| compound | space group | case | functional | result |
|---|---|---|---|---|
| Zr2KOTe2 | P4/mmm | - | r2SCAN+rVV10 | computed energy gap 0.00 eV |
| Mg11(CN2)9(OH)2Cl2 | P-3m1 | (0001) surface | r2SCAN+rVV10 | ionization energy (IE) calculated with a semilocal XC functional 2.87 eV; electron affinity (semilocal DFT) 0.74 eV |
| NbZrAlO6 | P321 | - | DFT (r2SCAN) | B0 216 GPa |
| Hf2CaSrO6 | Pmn2_1 | - | r2SCAN+rVV10 | volumetric mass density 7.37 g/cm3; cohesive energy of the solid 7.17 eV atom⁻¹ |